First-principles data

Task: estimate the r²SCAN result for Mo9 Ta2 Ti1 (space group Immm, orthorhombic).
Answer: enthalpy of formation -0.1 eV per atom